Simulation summary

| Compound | System | Functional | Remark | Result |
|---|---|---|---|---|
| an isolated pair of neutral Si and Re atoms | lowest electronic state found, head-on collision, by centre-of-mass energy | scalar-relativistic ωB97M-V | not checked against measurements | minimum internuclear distance at a collision energy of 300 eV 0.799 angstrom; minimum internuclear distance at a collision energy of 1000 eV 0.565 angstrom; minimum internuclear distance at a collision energy of 3000 eV 0.3956 angstrom |
| isolated Mg⁰–Tc⁰ atom pair | lowest-lying state found, central collision (b = 0), energy in the centre-of-mass frame | scalar-relativistic MP2 | not checked against measurements | minimum internuclear distance at a collision energy of 1 eV 2.148 angstrom; minimum internuclear distance at a collision energy of 3 eV 1.836 angstrom; minimum internuclear distance at a collision energy of 10 eV 1.543 angstrom; minimum internuclear distance at a collision energy of 30 eV 1.272 angstrom; minimum internuclear distance at a collision energy of 1000 eV 0.503 angstrom; minimum internuclear distance at a collision energy of 3000 eV 0.3321 angstrom |
| isolated C⁰–Tc⁰ atom pair | lowest-lying state found, central collision (b = 0), energy in the centre-of-mass frame | scalar-relativistic Hartree-Fock | not checked against measurements | minimum internuclear distance at a collision energy of 1000 eV 0.4023 angstrom; minimum internuclear distance at a collision energy of 3000 eV 0.2585 angstrom |
| isolated Co⁰–Te⁰ atom pair | lowest-lying state found, central collision (b = 0), energy in the centre-of-mass frame | scalar-relativistic LDA | not checked against measurements | minimum internuclear distance at a collision energy of 1 eV 1.718 angstrom; minimum internuclear distance at a collision energy of 3 eV 1.662 angstrom; minimum internuclear distance at a collision energy of 10 eV 1.529 angstrom; minimum internuclear distance at a collision energy of 30 eV 1.338 angstrom; minimum internuclear distance at a collision energy of 100 eV 1.089 angstrom; minimum internuclear distance at a collision energy of 300 eV 0.859 angstrom |
| an isolated pair of neutral Ti and Re atoms | lowest electronic state found, head-on collision, by centre-of-mass energy | scalar-relativistic ωB97M-V | not checked against measurements; lacks spin-orbit coupling, which matters here | minimum internuclear distance at a collision energy of 1 eV 1.646 angstrom; minimum internuclear distance at a collision energy of 3 eV 1.563 angstrom; minimum internuclear distance at a collision energy of 10 eV 1.424 angstrom; minimum internuclear distance at a collision energy of 30 eV 1.261 angstrom; minimum internuclear distance at a collision energy of 100 eV 1.045 angstrom |
| isolated Pd⁰–Ta⁰ atom pair | lowest-lying state found, central collision (b = 0), energy in the centre-of-mass frame | scalar-relativistic PBE0 | not checked against measurements; lacks spin-orbit coupling, which matters here | minimum internuclear distance at a collision energy of 1 eV 1.810 angstrom; minimum internuclear distance at a collision energy of 3 eV 1.735 angstrom; minimum internuclear distance at a collision energy of 10 eV 1.590 angstrom; minimum internuclear distance at a collision energy of 30 eV 1.405 angstrom; minimum internuclear distance at a collision energy of 100 eV 1.169 angstrom |
| isolated neutral Rh–Rh diatomic system | lowest-lying state found, central collision (b = 0), energy in the centre-of-mass frame | scalar-relativistic PBE0 | not checked against measurements | minimum internuclear distance at a collision energy of 1 eV 1.790 angstrom; minimum internuclear distance at a collision energy of 3 eV 1.705 angstrom; minimum internuclear distance at a collision energy of 10 eV 1.558 angstrom; minimum internuclear distance at a collision energy of 30 eV 1.371 angstrom; minimum internuclear distance at a collision energy of 100 eV 1.130 angstrom; minimum internuclear distance at a collision energy of 300 eV 0.913 angstrom |
| isolated S⁰–Tl⁰ atom pair | lowest-lying state found, central collision (b = 0), energy in the centre-of-mass frame | scalar-relativistic PBE0 | not checked against measurements | minimum internuclear distance at a collision energy of 300 eV 0.848 angstrom; minimum internuclear distance at a collision energy of 1000 eV 0.609 angstrom; minimum internuclear distance at a collision energy of 3000 eV 0.4256 angstrom |
| isolated Sb⁰–Te⁰ atom pair | lowest-lying state found, central collision (b = 0), energy in the centre-of-mass frame | scalar-relativistic LDA | not checked against measurements | minimum internuclear distance at a collision energy of 1000 eV 0.738 angstrom; minimum internuclear distance at a collision energy of 3000 eV 0.531 angstrom |
| an isolated pair of neutral Cu and Hf atoms | lowest electronic state found, head-on collision, by centre-of-mass energy | scalar-relativistic MP2 | not checked against measurements; lacks spin-orbit coupling, which matters here | minimum internuclear distance at a collision energy of 3 eV 1.733 angstrom; minimum internuclear distance at a collision energy of 10 eV 1.519 angstrom; minimum internuclear distance at a collision energy of 30 eV 1.306 angstrom |
| isolated Ar⁰–Co⁰ atom pair | lowest-lying state found, central collision (b = 0), energy in the centre-of-mass frame | scalar-relativistic CCSD(T) | not checked against measurements | minimum internuclear distance at a collision energy of 1 eV 2.176 angstrom; minimum internuclear distance at a collision energy of 30 eV 1.189 angstrom; minimum internuclear distance at a collision energy of 100 eV 0.902 angstrom; minimum internuclear distance at a collision energy of 300 eV 0.692 angstrom; minimum internuclear distance at a collision energy of 1000 eV 0.4887 angstrom |
| isolated Re⁰–Bi⁰ atom pair | lowest-lying state found, central collision (b = 0), energy in the centre-of-mass frame | scalar-relativistic LDA | not checked against measurements | minimum internuclear distance at a collision energy of 300 eV 1.042 angstrom; minimum internuclear distance at a collision energy of 1000 eV 0.791 angstrom; minimum internuclear distance at a collision energy of 3000 eV 0.596 angstrom |
| isolated Xe⁰–Bi⁰ atom pair | lowest-lying state found, central collision (b = 0), energy in the centre-of-mass frame | scalar-relativistic Hartree-Fock | not checked against measurements | minimum internuclear distance at a collision energy of 300 eV 1.076 angstrom; minimum internuclear distance at a collision energy of 1000 eV 0.801 angstrom; minimum internuclear distance at a collision energy of 3000 eV 0.584 angstrom |
| isolated Zr⁰–Ag⁰ atom pair | lowest-lying state found, central collision (b = 0), energy in the centre-of-mass frame | scalar-relativistic PBE0 | not checked against measurements | minimum internuclear distance at a collision energy of 1000 eV 0.686 angstrom; minimum internuclear distance at a collision energy of 3000 eV 0.4841 angstrom |
| isolated Co⁰–Kr⁰ atom pair | lowest-lying state found, central collision (b = 0), energy in the centre-of-mass frame | scalar-relativistic r2SCAN | not checked against measurements | minimum internuclear distance at a collision energy of 300 eV 0.800 angstrom; minimum internuclear distance at a collision energy of 1000 eV 0.577 angstrom; minimum internuclear distance at a collision energy of 3000 eV 0.400 angstrom |
| isolated Cd⁰–Tl⁰ atom pair | lowest-lying state found, central collision (b = 0), energy in the centre-of-mass frame | scalar-relativistic ωB97M-V | not checked against measurements; lacks spin-orbit coupling, which matters here | minimum internuclear distance at a collision energy of 1 eV 2.349 angstrom; minimum internuclear distance at a collision energy of 3 eV 2.124 angstrom; minimum internuclear distance at a collision energy of 10 eV 1.842 angstrom; minimum internuclear distance at a collision energy of 30 eV 1.577 angstrom; minimum internuclear distance at a collision energy of 100 eV 1.286 angstrom |
| isolated Si⁰–Ta⁰ atom pair | lowest-lying state found, central collision (b = 0), energy in the centre-of-mass frame | scalar-relativistic LDA | not checked against measurements; lacks spin-orbit coupling, which matters here | minimum internuclear distance at a collision energy of 1 eV 1.699 angstrom; minimum internuclear distance at a collision energy of 3 eV 1.639 angstrom; minimum internuclear distance at a collision energy of 10 eV 1.496 angstrom; minimum internuclear distance at a collision energy of 30 eV 1.285 angstrom; minimum internuclear distance at a collision energy of 100 eV 1.028 angstrom |
| isolated Cr⁰–Ni⁰ atom pair | lowest-lying state found, central collision (b = 0), energy in the centre-of-mass frame | scalar-relativistic MP2 | not checked against measurements; less sure, as one determinant describes the pair poorly | minimum internuclear distance at a collision energy of 1 eV 1.808 angstrom; minimum internuclear distance at a collision energy of 3 eV 1.492 angstrom |
| isolated Rh⁰–Hg⁰ atom pair | lowest-lying state found, central collision (b = 0), energy in the centre-of-mass frame | scalar-relativistic ωB97M-V | not checked against measurements | minimum internuclear distance at a collision energy of 1000 eV 0.746 angstrom; minimum internuclear distance at a collision energy of 3000 eV 0.548 angstrom |
| isolated Fe⁰–Ba⁰ atom pair | lowest-lying state found, central collision (b = 0), energy in the centre-of-mass frame | scalar-relativistic MP2 | not checked against measurements | minimum internuclear distance at a collision energy of 100 eV 1.073 angstrom; minimum internuclear distance at a collision energy of 300 eV 0.858 angstrom; minimum internuclear distance at a collision energy of 1000 eV 0.625 angstrom; minimum internuclear distance at a collision energy of 3000 eV 0.4492 angstrom |
| isolated Kr⁰–In⁰ atom pair | lowest-lying state found, central collision (b = 0), energy in the centre-of-mass frame | scalar-relativistic LDA | not checked against measurements | minimum internuclear distance at a collision energy of 1 eV 2.388 angstrom; minimum internuclear distance at a collision energy of 3 eV 2.118 angstrom; minimum internuclear distance at a collision energy of 10 eV 1.793 angstrom; minimum internuclear distance at a collision energy of 30 eV 1.493 angstrom; minimum internuclear distance at a collision energy of 100 eV 1.175 angstrom; minimum internuclear distance at a collision energy of 300 eV 0.920 angstrom |
| an isolated pair of neutral Cs and Lu atoms | lowest electronic state found, head-on collision, by centre-of-mass energy | scalar-relativistic Hartree-Fock | not checked against measurements | minimum internuclear distance at a collision energy of 1000 eV 0.746 angstrom; minimum internuclear distance at a collision energy of 3000 eV 0.550 angstrom |
| isolated P⁰–Ge⁰ atom pair | lowest-lying state found, central collision (b = 0), energy in the centre-of-mass frame | scalar-relativistic CCSD(T) | not checked against measurements | minimum internuclear distance at a collision energy of 1000 eV 0.4917 angstrom; minimum internuclear distance at a collision energy of 3000 eV 0.3253 angstrom |
| an isolated pair of neutral Mg and K atoms | lowest electronic state found, head-on collision, by centre-of-mass energy | scalar-relativistic ωB97M-V | not checked against measurements | minimum internuclear distance at a collision energy of 1 eV 2.628 angstrom; minimum internuclear distance at a collision energy of 3 eV 2.146 angstrom; minimum internuclear distance at a collision energy of 10 eV 1.603 angstrom; minimum internuclear distance at a collision energy of 30 eV 1.256 angstrom; minimum internuclear distance at a collision energy of 100 eV 0.905 angstrom; minimum internuclear distance at a collision energy of 300 eV 0.626 angstrom |
| isolated Co⁰–Pd⁰ atom pair | lowest-lying state found, central collision (b = 0), energy in the centre-of-mass frame | scalar-relativistic PBE0 | not checked against measurements | minimum internuclear distance at a collision energy of 1000 eV 0.604 angstrom; minimum internuclear distance at a collision energy of 3000 eV 0.4309 angstrom |
| isolated La⁰–Tl⁰ atom pair | lowest-lying state found, central collision (b = 0), energy in the centre-of-mass frame | scalar-relativistic CCSD(T) | not checked against measurements; less sure, as one determinant describes the pair poorly | minimum internuclear distance at a collision energy of 1000 eV 0.790 angstrom |
| isolated Sb⁰–I⁰ atom pair | lowest-lying state found, central collision (b = 0), energy in the centre-of-mass frame | scalar-relativistic Hartree-Fock | not checked against measurements | minimum internuclear distance at a collision energy of 1000 eV 0.748 angstrom; minimum internuclear distance at a collision energy of 3000 eV 0.535 angstrom |
| an isolated pair of neutral Ar and Au atoms | lowest electronic state found, head-on collision, by centre-of-mass energy | scalar-relativistic ωB97M-V | not checked against measurements | minimum internuclear distance at a collision energy of 1 eV 2.233 angstrom; minimum internuclear distance at a collision energy of 3 eV 1.944 angstrom; minimum internuclear distance at a collision energy of 10 eV 1.649 angstrom; minimum internuclear distance at a collision energy of 30 eV 1.385 angstrom; minimum internuclear distance at a collision energy of 100 eV 1.095 angstrom; minimum internuclear distance at a collision energy of 300 eV 0.854 angstrom |
| isolated C⁰–Fe⁰ atom pair | lowest-lying state found, central collision (b = 0), energy in the centre-of-mass frame | scalar-relativistic PBE0 | not checked against measurements | minimum internuclear distance at a collision energy of 1 eV 1.190 angstrom; minimum internuclear distance at a collision energy of 3 eV 1.139 angstrom; minimum internuclear distance at a collision energy of 10 eV 1.028 angstrom; minimum internuclear distance at a collision energy of 30 eV 0.877 angstrom; minimum internuclear distance at a collision energy of 100 eV 0.691 angstrom; minimum internuclear distance at a collision energy of 300 eV 0.520 angstrom |
| isolated Li⁰–Zr⁰ atom pair | lowest-lying state found, central collision (b = 0), energy in the centre-of-mass frame | scalar-relativistic ωB97M-V | not checked against measurements | minimum internuclear distance at a collision energy of 1000 eV 0.3107 angstrom; minimum internuclear distance at a collision energy of 3000 eV 0.1783 angstrom |
| isolated Fe⁰–Mo⁰ atom pair | lowest-lying state found, central collision (b = 0), energy in the centre-of-mass frame | scalar-relativistic CCSD(T) | not checked against measurements | minimum internuclear distance at a collision energy of 300 eV 0.795 angstrom; minimum internuclear distance at a collision energy of 1000 eV 0.597 angstrom; minimum internuclear distance at a collision energy of 3000 eV 0.4161 angstrom |
| isolated Cd⁰–Te⁰ atom pair | lowest-lying state found, central collision (b = 0), energy in the centre-of-mass frame | scalar-relativistic LDA | not checked against measurements | minimum internuclear distance at a collision energy of 1 eV 2.029 angstrom; minimum internuclear distance at a collision energy of 3 eV 1.920 angstrom; minimum internuclear distance at a collision energy of 10 eV 1.726 angstrom; minimum internuclear distance at a collision energy of 30 eV 1.496 angstrom; minimum internuclear distance at a collision energy of 100 eV 1.227 angstrom; minimum internuclear distance at a collision energy of 300 eV 0.986 angstrom |